Calculated properties

* Mg3Cd2S3Se2 (Imm2, No. 44): HSE06 computed minimum direct band gap 2.832 eV
* ZnCdMg2S4 (Cm, No. 8): LDA computed minimum direct band gap 1.875 eV
* CdCa3O4 (Pmmm, No. 47): HSE06 computed minimum direct band gap 4.151 eV
* Cs2SnF6 (Fm-3m), on the lattice of Cs2GeF6: LDA computed minimum direct band gap 6.064 eV
* TiZrCaBaO6 (P4mm, No. 99), lattice fixed to that of BaPbZrTiO6: PBEsol computed minimum direct band gap 2.035 eV
* CH4N2Se (Pmc2_1, No. 26): GW (G0W0@HSE06) computed minimum direct band gap 5.701 eV
* AuYOS (Cmme, No. 67), -1% equibiaxial strain in (001): HSE06 computed minimum direct band gap 1.127 eV, hole effective mass m_h* harmonically averaged over directions 0.306 m_e, energy relative to the unstrained structure 2.264 meV atom⁻¹, half-trace of the in-plane stress tensor (compression negative) -1.799 GPa
* Sb4As2TeS3 (Cm), +0.8% uniaxial strain along [010]: rev-vdW-DF2 (remark: doubtful: the gap is so narrow that the bands may be crossed or inverted) computed minimum direct band gap 0.111 eV
* CaBaNH (P6_3mc, No. 186): r2SCAN computed minimum direct band gap 2.138 eV
* Mg4Zn4S7Se (P3m1), +3% biaxial strain in the (10-10) plane, other dimensions held: mBJ computed minimum direct band gap 3.173 eV
* BaAl2Zr2O8 (P-3): PBEsol+SOC computed minimum direct band gap 4.443 eV
* RhSeBr (P3m1, No. 156), lattice fixed to that of RhTeBr: rev-vdW-DF2 computed minimum direct band gap 0.969 eV
* Al2SbP (I-42d), at 2 GPa: DD-PBE0 computed minimum direct band gap 1.221 eV, median photon energy of the optical transitions 4.779 eV
* Al6Ge5 (R-3c, No. 167): HSE06 computed minimum direct band gap 1.177 eV
* IrCaNaH6 (P4/nmm, No. 129), +1.6% equibiaxial strain in (001): HSE06 computed minimum direct band gap 4.784 eV, energy relative to the unstrained structure 1.623 meV atom⁻¹, half-trace of the in-plane stress tensor (compression negative) 1.444 GPa
* C7H3IN4 (P2_1, No. 4): HSE06+D3(BJ) computed minimum direct band gap 3.636 eV, hole effective mass m_h* harmonically averaged over directions 1.757 m_e